First-principles data

When Fe_5 cluster on 1L-MoTe₂ (lowest total energy among the structures sampled, no cluster-surface reaction) is calculated with r2SCAN+rVV10 (remark: this method missed its lab check; rests on an intact structure that is metastable against reacting with the surface), the E_frag (3 + 2 atoms, fragments adsorbed) is 0.89 eV.